[r2SCAN+rVV10] RbAgSn3 (I4mm): bulk elastic modulus = 43 GPa